{"compound": "Mg8Ag2In", "space_group": "Imm2", "system": "(010) surface plane, 7.1-Å-thick slab", "method": "r²SCAN+D3(BJ)", "DOS near E_F (about ±0.2 eV) [states/eV per atom]": 0.317}
{"compound": "GaGeSe", "space_group": "R-3m", "system": "neutral interstitial Ge, 24-atom host supercell, chemical potentials taken from the elemental phases", "method": "PET-OMat-S+D3(BJ) (machine-learned potential)", "formation energy [eV]": 1.89}
{"compound": "CoPdGe4", "space_group": "R-3m", "system": "Ir substituting for Co, 1 in 4", "method": "MACE-MPA-0 (machine-learned potential)", "ΔE_sub [eV]": -0.16}
{"compound": "RuCo2Ni2Al5", "space_group": "Cm", "method": "r2SCAN", "DOS near E_F (about ±0.2 eV) [states/eV per atom]": 0.238, "spin polarization P close to the Fermi level [%]": 22.13, "largest local magnetic moment (spin contribution) [μ_B]": 1.161}
{"compound": "A15 Cr3Rh", "space_group": "Pm-3n", "system": "Y dopant on a Rh site, 25% Y-doped", "method": "vdW-DF-cx", "DOS near E_F (about ±0.4 eV) [states/eV per atom]": 1.214}
{"compound": "CaAl2O4", "space_group": "P21/m", "system": "Ti substituting for Ca, 1 in 4", "method": "HSE06", "a [Å]": 5.532, "lattice parameter b [Å]": 3.746, "lattice parameter c [Å]": 6.991, "average nearest-neighbor distance at the 7-coordinate dopant site [Å]": 2.363, "atomic volume change ΔΩ/Ω_0 [%]": -1.617}
{"compound": "TaWMo3N5", "space_group": "P3m1", "system": "neutral Ta-on-W antisite, 40 atoms per supercell", "method": "r2SCAN", "DOS near E_F (about ±0.4 eV) [states/eV per atom]": 0.437}
{"compound": "MgPb3SnS5", "space_group": "Cm", "system": "neutral interstitial Mg, 30-atom host supercell, chemical potentials taken from the elemental phases", "method": "PBEsol", "formation energy [eV]": 0.49}
{"compound": "ordered Rb2Se0.5Te0.5", "space_group": "R-3m", "method": "HSE06", "calculated E_g [eV]": 2.57}
{"compound": "CsIBr2", "space_group": "R-3m", "system": "(10-10) surface plane, 3.7-Å-thick slab", "method": "PBEsol", "remark": "doubtful: a label or description may not fit the structure that was computed", "ionization energy [eV]": 6.52}
{"compound": "Zr5Ge3N", "space_group": "P6_3/mcm", "system": "neutral Zr-on-Ge antisite, 36-atom host supercell, chemical potentials taken from the elemental phases", "method": "rMS-RPBEl", "remark": "doubtful: it includes the strain energy of another functional's geometry", "formation energy [eV]": 3.73}
{"compound": "ordered Cd0.5Hg0.25Zn0.25Te", "space_group": "P-42m", "system": "Mn dopant on a Zn site, sublattice concentration 1/4", "method": "HSE06", "remark": "doubtful: it includes the strain energy of another functional's geometry", "ΔE_sub [eV]": -0.25}
{"compound": "CsKSb3", "space_group": "Fmmm", "system": "Sr substituting for K, 1 in 6", "method": "PET-OMat-S (machine-learned potential)", "ΔE_sub [eV]": -0.91}
{"compound": "ordered TaMo0.25W0.75N", "space_group": "I4mm", "method": "r2SCAN", "formation energy per atom [eV/atom]": -0.85}
{"compound": "Ag3AsO4", "space_group": "P-43n", "method": "HSE12s", "DOS near E_F (about ±0.4 eV) [states/eV per atom]": 0.001}
{"compound": "TiMo2TaS8", "space_group": "P-6m2", "system": "Se dopant on a S site (site 1 of 4), 12.5% Se-doped", "method": "MS1", "DOS near E_F (about ±0.4 eV) [states/eV per atom]": 0.294}
{"compound": "Mn2Te3", "space_group": "P6_3/mcm", "system": "(10-11) surface plane, 8.1-Å-thick slab", "method": "HLE17", "total magnetic moment per atom [μ_B/atom]": 1.54}
{"compound": "K2NaCoN6O12", "space_group": "Fm-3", "system": "neutral K vacancy, 44-atom cell", "method": "sX-LDA", "calculated width of the largest electronic gap close to E_F [eV]": 3.722, "calculated gap between the highest occupied and lowest unoccupied levels [eV]": 0.000, "total magnetic moment per cell [μ_B]": 1, "largest local magnetic moment (spin contribution) [μ_B]": 0.325}
{"compound": "ScMoCr4", "space_group": "F-43m", "system": "Co substituting for Cr, 25% Co", "method": "HSE06", "DOS near E_F (about ±0.4 eV) [states/eV per atom]": 0.798}
{"compound": "CaY3Zr2N6", "space_group": "C2/m", "system": "(100) surface plane, 7.1-Å-thick slab", "method": "HSE06", "vacuum work function [eV]": 2.05}
{"compound": "NbMoWPt2Si6", "space_group": "Cm", "method": "HSE06", "calculated E_g [eV]": 0.00}
{"compound": "TiNbMoGa", "space_group": "P4mm", "system": "Pb dopant on a Ga site, sublattice concentration 1/8", "method": "r²SCAN+SOC", "DOS near E_F (about ±0.4 eV) [states/eV per atom]": 0.486}
{"compound": "FrRb2Ag3As2", "space_group": "R-3m", "system": "neutral F in an interstitial position, 32-atom host supercell, chemical potentials taken from the elemental phases", "method": "r²SCAN+D3(BJ)", "remark": "doubtful", "formation energy [eV]": -2.87}
{"compound": "rocksalt SnSe", "space_group": "Fm-3m", "method": "PBEsol", "formation energy per atom [eV/atom]": -0.45, "expt.": "SnSe (Pnma): formation enthalpy -94.1 kJ/mol (298 K)"}
{"compound": "BaTiO3", "space_group": "C2/m", "system": "neutral H in an interstitial position, 30-atom host supercell, chemical potentials taken from the elemental phases", "method": "r²SCAN+rVV10", "remark": "doubtful: it includes the strain energy of another functional's geometry", "formation energy [eV]": 0.80}
{"compound": "Hf3Co4Ge4", "space_group": "C2/m", "method": "PBEsol", "DOS near E_F (about ±0.4 eV) [states/eV per atom]": 0.686}
{"compound": "CaMgGe", "space_group": "Pnma", "system": "(100) surface plane, 14.8-Å-thick slab", "method": "HSE03+SOC", "CBM depth below vacuum [eV]": 1.85}
{"compound": "Ti3FeCo2", "space_group": "P4/mmm", "method": "PBEsol", "DOS near E_F (about ±0.4 eV) [states/eV per atom]": 0.969, "spin polarization P close to the Fermi level [%]": 16.61, "largest local magnetic moment (spin contribution) [μ_B]": 0.730}
{"compound": "LaPtGeSi", "space_group": "P2_1/m", "system": "(010) surface plane, 13.0-Å-thick slab", "method": "HSE06", "remark": "doubtful: it includes the strain energy of another functional's geometry", "γ_surf [J m⁻²]": 1.19}
{"compound": "FeIr2", "space_group": "P2_1/m", "system": "neutral H in an interstitial position, Ir-rich limit, 24-atom supercell", "method": "vdW-DF-cx", "remark": "doubtful: it includes the strain energy of another functional's geometry", "formation energy [eV]": 0.53}
{"compound": "Ga7HgP4As4", "space_group": "P1", "system": "intermediate pair configuration", "method": "r2SCAN", "remark": "doubtful: the cell, or its vacuum, may be too small for this result", "E_int of the pair (< 0 for attraction) [eV]": -0.162}
{"compound": "ordered Hf0.2Ti0.8C", "space_group": "C2/m", "method": "rev-vdW-DF2", "remark": "doubtful: it includes the strain energy of another functional's geometry", "formation energy per atom [eV/atom]": -0.99}